Calculations on HfRhPdAg [Pmmm] with r2SCAN (remark: doubtful: two programs disagree under PBEsol) yield an index of refraction n for 193 nm light of 1.225.